Within r2SCAN, NiAl3 (space group Pnma) (cementite-type structure, axes c < a < b, in shear on (010) along [100], other stresses relaxed) is found to have an elastic strain energy per atom at a shear strain of 21% of 130.1 meV per atom, an elastic strain energy per atom at a shear strain of 22.8% of 148.9 meV per atom and an elastic strain energy per atom at a shear strain of 24.5% of 166.8 meV per atom.
Within r2SCAN, indium monoantimonide (space group #216) (shear plane (111), shear direction [11-2], remaining stresses zero) is found to have an elastic strain energy per atom at a shear strain of 1.4% of 0.4 meV per atom, an elastic strain energy per atom at a shear strain of 3.5% of 2.3 meV per atom, an elastic strain energy per atom at a shear strain of 7% of 9.1 meV per atom, an elastic strain energy per atom at a shear strain of 10.5% of 19.7 meV per atom, an elastic strain energy per atom at a shear strain of 14% of 33.5 meV per atom and an elastic strain energy per atom at a shear strain of 17.5% of 50.2 meV per atom.
Within r2SCAN, disilicon dinitride oxide (space group #36) (sinoite, axes with c < b < a, shearing (001) in [110], with the rest of the stress tensor relaxed) is found to have an elastic strain energy per atom at a shear strain of 21% of 124.0 meV per atom, an elastic strain energy per atom at a shear strain of 24.5% of 168.3 meV per atom, an elastic strain energy per atom at a shear strain of 26.2% of 192.7 meV per atom, an elastic strain energy per atom at a shear strain of 28% of 218.5 meV per atom, an elastic strain energy per atom at a shear strain of 28.9% of 234.9 meV per atom and an elastic strain energy per atom at a shear strain of 31.5% of 278.1 meV per atom.
Within r2SCAN, tantalum trialuminide (space group #139) (D0₂₂ structure, compressive loading in the [110] direction, remaining stresses relaxed) (remark: past the first instability in r2SCAN) is found to have a stored elastic energy at 14% strain in compression of 482.4 meV per atom, a stored elastic energy at 16% strain in compression of 673.8 meV per atom, a stored elastic energy at 18% strain in compression of 912.6 meV per atom, a stored elastic energy at 20% strain in compression of 1206.7 meV per atom, a stored elastic energy at 22% strain in compression of 1565.3 meV per atom and a stored elastic energy at 24% strain in compression of 1998.4 meV per atom.
cadmium(II) selenide (space group #186) (wurtzite phase, under pure shear stress on the (10-10) plane in the [-12-10] direction) was studied in r2SCAN, where its elastic strain energy per atom at a shear strain of 1.4% equals 0.2 meV per atom, its elastic strain energy per atom at a shear strain of 3.5% equals 1.5 meV per atom, its elastic strain energy per atom at a shear strain of 7% equals 6.1 meV per atom, its elastic strain energy per atom at a shear strain of 10.5% equals 13.5 meV per atom, its elastic strain energy per atom at a shear strain of 14% equals 23.2 meV per atom and its elastic strain energy per atom at a shear strain of 17.5% equals 34.8 meV per atom.
Within r2SCAN, ruthenia (space group #136) (rutile-type, [001] shear of (010) planes, otherwise stress-free) (remark: run without spin, though a magnetic state lies lower at the highest stress; past the first instability in r2SCAN) is found to have an elastic strain energy per atom at a shear strain of 26.2% of 262.4 meV per atom and an elastic strain energy per atom at a shear strain of 27.1% of 281.4 meV per atom.
Within r2SCAN, an ordered alloy with Al on 1 of 16 Mo sites in Mo (space group Im-3m) (neutral Mo15Al cell of symmetry Pm-3m, in tension along [100], other stresses relaxed) is found to have an energy relative to the unstrained structure at 13.6% tensile strain of 221.9 meV per atom, an energy relative to the unstrained structure at 15% tensile strain of 257.1 meV per atom and an energy relative to the unstrained structure at 17.5% tensile strain of 314.4 meV per atom.
Within r2SCAN, niobium trialuminide (space group #139) (D0₂₂ lattice strained normal to the (001) plane, in-plane lattice parameters held fixed) (remark: past the first instability in r2SCAN) is found to have an energy relative to the unstrained structure at 18% tensile strain of 331.5 meV per atom, an energy relative to the unstrained structure at 21% tensile strain of 423.2 meV per atom, an energy relative to the unstrained structure at 24% tensile strain of 517.5 meV per atom, an energy relative to the unstrained structure at 27% tensile strain of 612.1 meV per atom and an energy relative to the unstrained structure at 30% tensile strain of 705.1 meV per atom.
Within r2SCAN, hafnium disilicide (space group #63) (C49 phase (c < a < b setting), uniaxial tension along [010], lateral stresses relaxed) is found to have an energy relative to the unstrained structure at 15% tensile strain of 141.8 meV per atom, an energy relative to the unstrained structure at 17.5% tensile strain of 183.6 meV per atom, an energy relative to the unstrained structure at 20% tensile strain of 227.1 meV per atom, an energy relative to the unstrained structure at 22.5% tensile strain of 270.9 meV per atom, an energy relative to the unstrained structure at 25% tensile strain of 313.3 meV per atom and an energy relative to the unstrained structure at 27.5% tensile strain of 355.6 meV per atom.
cobalt disilicide (space group #225) (fluorite, sheared on the (111) plane in the [1-10] direction, all other stresses relaxed to zero) was studied in r2SCAN (remark: past the first instability in r2SCAN), where its elastic strain energy per atom at a shear strain of 14% equals 43.7 meV per atom, its elastic strain energy per atom at a shear strain of 17.5% equals 66.1 meV per atom, its elastic strain energy per atom at a shear strain of 21% equals 94.0 meV per atom, its elastic strain energy per atom at a shear strain of 24.5% equals 129.1 meV per atom, its elastic strain energy per atom at a shear strain of 28% equals 172.4 meV per atom and its elastic strain energy per atom at a shear strain of 31.5% equals 224.6 meV per atom.
tantalum(III) nitride (space group #189) (ε phase, shear on (11-20) toward [0001] with the other five stress components relaxed) was studied in r2SCAN, where its elastic strain energy per atom at a shear strain of 19.2% equals 225.9 meV per atom and its elastic strain energy per atom at a shear strain of 21% equals 256.6 meV per atom.
Within r²SCAN+rVV10, diantimony tritelluride (space group #166) (tetradymite structure, (0001)[1-100] shear, other stresses relaxed) is found to have an elastic strain energy per atom at a shear strain of 1.4% of 0.3 meV per atom, an elastic strain energy per atom at a shear strain of 3.5% of 1.8 meV per atom, an elastic strain energy per atom at a shear strain of 4.4% of 2.6 meV per atom, an elastic strain energy per atom at a shear strain of 5.2% of 3.5 meV per atom, an elastic strain energy per atom at a shear strain of 6.1% of 4.3 meV per atom and an elastic strain energy per atom at a shear strain of 7% of 5.2 meV per atom.
platinum dialuminide (space group #225) (fluorite, sheared on the (001) plane in the [110] direction, all other stresses relaxed to zero) was studied in r2SCAN (remark: past the first instability in r2SCAN), where its elastic strain energy per atom at a shear strain of 10.5% equals 28.8 meV per atom, its elastic strain energy per atom at a shear strain of 14% equals 50.0 meV per atom, its elastic strain energy per atom at a shear strain of 17.5% equals 75.6 meV per atom, its elastic strain energy per atom at a shear strain of 21% equals 104.3 meV per atom, its elastic strain energy per atom at a shear strain of 24.5% equals 137.0 meV per atom and its elastic strain energy per atom at a shear strain of 28% equals 173.4 meV per atom.
cadmium monosulfide (space group #216) ([110] tensile deformation with full transverse and shear relaxation) was studied in r2SCAN, where its energy relative to the unstrained structure at 15% tensile strain equals 66.5 meV per atom, its energy relative to the unstrained structure at 17.5% tensile strain equals 84.5 meV per atom, its energy relative to the unstrained structure at 20% tensile strain equals 102.1 meV per atom and its energy relative to the unstrained structure at 22.5% tensile strain equals 117.7 meV per atom.
An ordered alloy formed by replacing 1 out of every 16 W atoms with Si in wolfram (space group #229) (W<sub>15</sub>Si (Pm-3m), neutral cell, [100] uniaxial tension with lateral and shear stresses relaxed) was studied in r2SCAN, where its energy relative to the unstrained structure at 14% tensile strain equals 237.2 meV per atom, its energy relative to the unstrained structure at 15% tensile strain equals 259.8 meV per atom, its energy relative to the unstrained structure at 16.2% tensile strain equals 288.7 meV per atom and its energy relative to the unstrained structure at 17.5% tensile strain equals 316.6 meV per atom.
An ordered alloy formed by replacing 1 out of every 8 In atoms with Ga in indium monophosphide (space group #216) (neutral In<sub>7</sub>GaP<sub>8</sub> supercell, space group F-43m, uniaxial tension along [111], all other stress components relaxed) was studied in r2SCAN, where its energy relative to the unstrained structure at 13.8% tensile strain equals 146.5 meV per atom, its energy relative to the unstrained structure at 15% tensile strain equals 168.9 meV per atom and its energy relative to the unstrained structure at 17.5% tensile strain equals 212.1 meV per atom.
dititanium nitride (space group #136) (anti-rutile-type structure, in tension along [001], other stresses relaxed) was studied in r2SCAN, where its energy relative to the unstrained structure at 15% tensile strain equals 243.2 meV per atom, its energy relative to the unstrained structure at 17.5% tensile strain equals 309.9 meV per atom, its energy relative to the unstrained structure at 20% tensile strain equals 379.5 meV per atom, its energy relative to the unstrained structure at 22.5% tensile strain equals 450.9 meV per atom, its energy relative to the unstrained structure at 25% tensile strain equals 523.1 meV per atom and its energy relative to the unstrained structure at 27.5% tensile strain equals 595.4 meV per atom.
Within r2SCAN, molybdenum hemicarbide (space group #60) (ζ-Fe<sub>2</sub>N-type structure (a < c < b), uniaxial tension along [100], other stresses relaxed) is found to have an energy relative to the unstrained structure at 13.8% tensile strain of 152.6 meV per atom, an energy relative to the unstrained structure at 15% tensile strain of 173.6 meV per atom, an energy relative to the unstrained structure at 15.3% tensile strain of 178.5 meV per atom, an energy relative to the unstrained structure at 15.6% tensile strain of 183.1 meV per atom, an energy relative to the unstrained structure at 16.2% tensile strain of 192.3 meV per atom and an energy relative to the unstrained structure at 17.5% tensile strain of 210.4 meV per atom.
Within r2SCAN, an ordered alloy formed by replacing 1 out of every 16 Ru atoms with Be in elemental ruthenium (space group #194) (neutral Ru<sub>15</sub>Be supercell, space group P-6m2, uniaxial tension along [0001], all other stress components relaxed) (remark: run without spin, though a magnetic state lies lower at the highest stress) is found to have an energy relative to the unstrained structure at 15% tensile strain of 294.5 meV per atom and an energy relative to the unstrained structure at 17.5% tensile strain of 357.2 meV per atom.
yttrium sesquioxide (space group #206) (C-type structure, [100] shear on the (011) plane, all other stress components zero) was studied in r2SCAN, where its elastic strain energy per atom at a shear strain of 1.4% equals 0.7 meV per atom, its elastic strain energy per atom at a shear strain of 3.5% equals 4.3 meV per atom, its elastic strain energy per atom at a shear strain of 7% equals 17.0 meV per atom, its elastic strain energy per atom at a shear strain of 10.5% equals 38.0 meV per atom, its elastic strain energy per atom at a shear strain of 14% equals 67.1 meV per atom and its elastic strain energy per atom at a shear strain of 17.5% equals 104.2 meV per atom.
zirconium(IV) oxide (space group #137) (tetragonal phase, tensile loading in the [100] direction, all other stress components relaxed) was studied in r2SCAN, where its energy relative to the unstrained structure at 1% tensile strain equals 0.8 meV per atom.
Within r2SCAN, Ni3Sn4 (space group C2/m) (Ni3Sn4-type structure, axes b < c < a, β = 105°, in tension along [001], other stresses relaxed) is found to have an energy relative to the unstrained structure at 11.2% tensile strain of 62.0 meV per atom and an energy relative to the unstrained structure at 12.5% tensile strain of 69.0 meV per atom.
Within r2SCAN, an ordered alloy with B on 1 of 8 Ga sites in GaAs (space group F-43m) (neutral Ga7BAs8 cell of symmetry F-43m, in tension along [111], other stresses relaxed) (remark: the structure may change to another form before the highest stress) is found to have an energy relative to the unstrained structure at 22.5% tensile strain of 256.2 meV per atom.
Within r2SCAN, gallium(III) antimonide (space group #216) (shear plane (111), shear direction [1-10], remaining stresses zero) is found to have an elastic strain energy per atom at a shear strain of 1.4% of 0.5 meV per atom, an elastic strain energy per atom at a shear strain of 3.5% of 3.2 meV per atom, an elastic strain energy per atom at a shear strain of 7% of 12.6 meV per atom, an elastic strain energy per atom at a shear strain of 10.5% of 27.8 meV per atom, an elastic strain energy per atom at a shear strain of 14% of 48.3 meV per atom and an elastic strain energy per atom at a shear strain of 17.5% of 73.3 meV per atom.